{"formula": "tetragonal Ca1 O6 Sn1 Zr2", "sg": "#123", "xc": "GGA-PBE", "remark": "doubtful", "reciprocal of the direction-averaged inverse hole effective mass [m₀]": 1.559}
{"formula": "SrMgGe", "sg": "F-43m", "xc": "DFT-LDA", "remark": "doubtful", "reciprocal of the direction-averaged inverse hole effective mass [m₀]": 0.510}
{"formula": "monoclinic zirconium chloride (ZrCl4)", "sg": "#13", "case": "at 6 gigapascals", "xc": "DFT-LDA", "remark": "doubtful", "reciprocal of the direction-averaged inverse hole effective mass [m₀]": 1.133}
{"formula": "Cl1 Ge1 P1 Sn1", "case": "2D sheet, biaxial strain ε_∥ = +0.75%", "xc": "LAK", "remark": "doubtful", "reciprocal of the direction-averaged inverse hole effective mass [m₀]": 0.391}
{"formula": "tetragonal Ag1 La1 O7 Ta2", "sg": "#119", "xc": "GGA-PBEsol", "reciprocal of the direction-averaged inverse hole effective mass [m₀]": 1.929}
{"formula": "trigonal C4 Ge1 Si3", "sg": "#156", "case": "+0.75% [0001] uniaxial strain", "xc": "GGA-PBEsol", "reciprocal of the direction-averaged inverse hole effective mass [m₀]": 0.580, "E_strained − E_unstrained [meV per atom]": 0.900, "axial stress under uniaxial loading (tensile positive) [GPa]": 3.787}
{"formula": "monoclinic Hf1 O7 Ti1 Y2", "sg": "#8", "xc": "LDA+U", "reciprocal of the direction-averaged inverse hole effective mass [m₀]": 1.520}
{"formula": "double perovskite strontium magnesium tungstate", "sg": "#87", "case": "-0.5% [001] uniaxial strain", "xc": "DFT-LDA", "remark": "doubtful", "reciprocal of the direction-averaged inverse hole effective mass [m₀]": 1.877}
{"formula": "monoclinic Mg1 O7 Zn6", "sg": "#12", "case": "using the CdZn6O7 cell parameters", "xc": "DFT-LDA", "reciprocal of the direction-averaged inverse hole effective mass [m₀]": 0.853}
{"formula": "monoclinic Al1 As3 Ga3 P1", "sg": "#8", "xc": "GGA-PBEsol", "reciprocal of the direction-averaged inverse hole effective mass [m₀]": 0.147}
{"formula": "tetragonal Bi1 Na1 O6 Sn2", "sg": "#99", "xc": "GLLB-SC", "remark": "doubtful", "reciprocal of the direction-averaged inverse hole effective mass [m₀]": 1.970}
{"formula": "orthorhombic plumbous chloride", "case": "(010) plane strained biaxially by +2.25%", "xc": "SCAN", "remark": "doubtful", "reciprocal of the direction-averaged inverse hole effective mass [m₀]": 2.620}
{"formula": "anhydrite (anhydrous calcium sulfate)", "case": "-0.8% [100] uniaxial strain", "xc": "mBJ", "remark": "doubtful", "reciprocal of the direction-averaged inverse hole effective mass [m₀]": 4.629}
{"formula": "Ga2Al3BN6", "sg": "P3m1", "xc": "GGA-PBE", "reciprocal of the direction-averaged inverse hole effective mass [m₀]": 0.677}
{"formula": "cubic barium metatitanate", "xc": "GGA-PBEsol", "remark": "doubtful", "reciprocal of the direction-averaged inverse hole effective mass [m₀]": 1.099}
{"formula": "Bi1 Sb5 Te9", "case": "2D sheet, uniaxial Δa/a_0 = +0.5%, with a the shortest lattice vector", "xc": "GGA-PBE", "reciprocal of the direction-averaged inverse hole effective mass [m₀]": 0.595, "E_strained − E_unstrained [meV per atom]": 0.137, "uniaxial membrane stress (negative in compression) [N/m]": 0.271}